Computed values

LaY2Ga4 (space group Immm, No. 71) was studied in DFT-r2SCAN, where its average Bader volume per La atom equals 23.7 Å^3, its average Bader volume per Y atom equals 18.3 Å^3 and its average Bader volume per Ga atom equals 26.9 Å^3.
AgMo2SbO8 (space group I-4, No. 82) was studied in DFT-r2SCAN, where its average Bader volume per Ag atom equals 16.3 Å^3, its average Bader volume per Mo atom equals 9.8 Å^3, its average Bader volume per Sb atom equals 14.8 Å^3 and its average Bader volume per O atom equals 13.1 Å^3.
AlAsS4 (space group I-4, No. 82) was studied in r2SCAN+rVV10, where its average Bader volume per Al atom equals 5.3 Å^3, its average Bader volume per As atom equals 14.1 Å^3 and its average Bader volume per S atom equals 30.2 Å^3.
Ag2ZnIn (space group P4/mmm) was studied in DFT-r2SCAN, where its average Bader volume per Ag atom equals 18.8 Å^3, its average Bader volume per Zn atom equals 13.4 Å^3 and its average Bader volume per In atom equals 20.3 Å^3.
BaRu2In9 (space group P6/mmm, No. 191) was studied in DFT-r2SCAN, where its average Bader volume per Ba atom equals 31.1 Å^3, its average Bader volume per Ru atom equals 20.4 Å^3 and its average Bader volume per In atom equals 24.8 Å^3.
NiIrGe2 (space group Pmc21, No. 26) was studied in DFT-r2SCAN, where its average Bader volume per Ni atom equals 12.1 Å^3, its average Bader volume per Ir atom equals 18.3 Å^3 and its average Bader volume per Ge atom equals 13.8 Å^3.
Sr3RhZn3 (space group C2/m) was studied in DFT-r2SCAN, where its average Bader volume per Sr atom equals 22.8 Å^3, its average Bader volume per Rh atom equals 29.5 Å^3 and its average Bader volume per Zn atom equals 30.7 Å^3.
Within r2SCAN+rVV10, Ga4SnSb2Se (space group I-42m, No. 121) is found to have an average Bader volume per Ga atom of 20.7 Å^3, an average Bader volume per Sn atom of 32.4 Å^3, an average Bader volume per Sb atom of 36.2 Å^3 and an average Bader volume per Se atom of 32.1 Å^3.
BaY2Se3 (space group P-3m1, No. 164) was studied in r2SCAN+rVV10, where its average Bader volume per Ba atom equals 27.6 Å^3, its average Bader volume per Y atom equals 16.3 Å^3 and its average Bader volume per Se atom equals 33.7 Å^3.
Within r2SCAN+rVV10, C10H18N2O7 (space group Pc, No. 7) is found to have an average Bader volume per C atom of 6.6 Å^3, an average Bader volume per H atom of 4.6 Å^3, an average Bader volume per O atom of 16.5 Å^3 and an average Bader volume per N atom of 8.2 Å^3.
Within r2SCAN+rVV10, C13H11N3OS (space group P-1) is found to have an average Bader volume per C atom of 10.2 Å^3, an average Bader volume per H atom of 6.1 Å^3, an average Bader volume per O atom of 14.5 Å^3, an average Bader volume per N atom of 12.5 Å^3 and an average Bader volume per S atom of 33.5 Å^3.
C17H13NO3 (space group P-1) was studied in r2SCAN+rVV10, where its average Bader volume per C atom equals 9.4 Å^3, its average Bader volume per H atom equals 6.4 Å^3, its average Bader volume per O atom equals 17.0 Å^3 and its average Bader volume per N atom equals 11.4 Å^3.